Simulation summary

compound  symmetry  method  E_form [eV atom⁻¹]
TaRuIrCo  Pmmm  DFT (PBEsol)  -0.39
Pd2CuSn4  R-3m  MACE-MPA-0 (machine-learned potential)  -0.31